Within r2SCAN+rVV10, orthorhombic titanium aluminide (Pmma) is found to have a density of states within about 0.4 eV of the Fermi level of 0.927 states/eV per atom.
Within N12, B substituting for C (next to 1 Hf and 5 Ti) in Hf2Ti3C4 (C2/m) (1 in 12) (remark: doubtful: it includes the strain energy of another functional's geometry) is found to have a substitution energy of 0.81 eV.
Al_{Zr}⁰ (site 2 of 5) in tetragonal ScZr₁₂Al₃ (P4/mmm) (32-atom host supercell, chemical potentials taken from the elemental phases) was studied in r2SCAN meta-GGA, where its defect formation energy equals -0.56 eV.
Within DFT (PBEsol), the orthorhombic Bi₂Se₂Te (100) surface (Immm) (slab thickness = 6.4 Å) is found to have a work function of 5.12 eV.